{"formula": "AsSCl", "sg": "P-1", "xc": "rVV10", "me* [m_0]": 0.56}
{"formula": "PbB2SnO6", "sg": "R-3", "xc": "LDA", "me* [m_0]": 0.51}
{"formula": "Ba2BiAsO6", "sg": "Fm-3m", "xc": "LDA (VWN)", "me* [m_0]": 0.30}
{"formula": "Cu2TiSe2Te", "sg": "Imm2", "xc": "r2SCAN", "me* [m_0]": 1.53}